DFT results

- amorphous Ta2O5 with 4.7×10¹⁴ OH/cm², reaction O-H* + O-AlCl2* → (O)2AlCl* + HCl (later ligand exchange; following O-H* + AlCl3 → O-AlCl2* + HCl; the grafted Al is bonded to one O and two OH of the surface), A = 1.27 nm² per surface cell: r²SCAN+rVV10 (remark: one patch of a glass that a learned potential made) TS distance between the H and Cl atoms that become bonded 1.36 angstrom, transition-state interatomic distance of the O–H bond broken in the reaction 1.56 angstrom, transition-state interatomic distance of the Al–Cl bond broken in the reaction 2.78 angstrom, lower-bound estimate of the transition structure's imaginary frequency 88 cm^-1
- Ge(111) whose outermost Ge atoms each hold one H, reaction Ge-H* + TiCl4 → Ge-TiCl3* + HCl (ligand exchange on a hydrogen-ended surface), A = 1.25 nm² per surface cell: r²SCAN+rVV10 TS distance between the H and Cl atoms that become bonded 1.43 angstrom, TS distance between the Ti and Ge atoms that become bonded 2.82 angstrom, transition-state interatomic distance of the Ge–H bond broken in the reaction 2.06 angstrom, transition-state interatomic distance of the Ti–Cl bond broken in the reaction 2.54 angstrom, lower-bound estimate of the transition structure's imaginary frequency 203 cm^-1
- SiO2(101) (α-cristobalite, 4.9 single silanols/nm²), reaction Sn-O-H* + TiCl4 → Sn-O-TiCl3* + HCl (next cycle's ligand exchange; following O-H* + SnCl4 → O-SnCl3* + HCl and then O-SnCl3* + H2O → O-SnCl2(OH)* + HCl and then O-SnCl2(OH)* + H2O → O-SnCl(OH)2* + HCl and then O-SnCl(OH)2* + H2O → O-Sn(OH)3* + HCl; the grafted Sn is bonded to one O and one OH of the surface), in-plane supercell area of 1.63 nm²: r²SCAN+rVV10 (remark: the starting surface has a lower form) saddle-point distance R(H···Cl) of the bond formed in the reaction 1.78 angstrom, saddle-point distance R(Ti···O) of the bond formed in the reaction 1.86 angstrom, saddle-point distance R(O···H) of the bond broken in the reaction 1.06 angstrom, saddle-point distance R(Ti···Cl) of the bond broken in the reaction 3.25 angstrom
- otherwise clean AlN(10-10) surface, reaction NH3(g) + Cl* → NH2* + HCl(g) (exchange with a surface group; the molecule's H atom bonds to the surface group's Cl atom, and the rest of the molecule stays on the surface) at a surface Al atom, H adsorbed on a neighboring N atom, simulation cell of 1.23 nm²: r²SCAN+rVV10 saddle-point distance R(H···Cl) of the bond formed in the reaction 1.38 angstrom, saddle-point distance R(N···H) of the bond broken in the reaction 1.99 angstrom, saddle-point distance R(Al···Cl) of the bond broken in the reaction 2.64 angstrom